According to SevenNet-0 (machine-learned potential), HfWSiGeO₈ [No. 44] has a volume per atom of 10.6 Å^3/atom.

At the DFT (PBE) level, Y₅Ni₂Bi [No. 140] shows a volume per atom of 25.1 Å^3/atom.

According to DFT (PBEsol), CdIn2Se4 [I-42m] (+2.4% biaxial strain in the (001) plane) has a cell parameter a of 5.910 Å, a unit cell dimension c of 11.44 Å, a crystallographic density D_x of 5.466 g/cm3, an average nearest-neighbor distance ⟨d_NN⟩ of 2.626 Å, a shortest In–X distance (X in the first shell) of 2.622 Å and a longest In–X distance (X = first-shell neighbor) of 2.622 Å. In the lab, unstrained CdIn2Se4 (P-42m) shows a density of 5.54 g/cm³ (direct experimental density, not x-ray).

According to PET-OMat-S (machine-learned potential), MgNiFe₄O₈ [No. 160] (at a pressure of 3 GPa) has a volume per atom of 10.8 Å^3/atom.

According to hybrid DFT (HSE06), chromium niobate (CrNbO₄) [No. 65] (uniaxially strained by +2.25% along [010]) has a net magnetization of 0.50 μ_B/atom.

At the DFT (PBEsol) level, Ag₂Co₃ [No. 166] (cell parameters taken from Ag₂Cu₃) shows a net magnetization of 1.03 μ_B/atom.

According to MACE-MPA-0 (machine-learned potential), WReO₆ [No. 123] has a bulk modulus of 210 GPa.

According to DFT (PBEsol), K₂PtH₄ [No. 139] (uniaxially strained by -1.6% along [100]) (remark: without LO-TO splitting) has a highest optical phonon frequency at Γ of 2060 1/cm.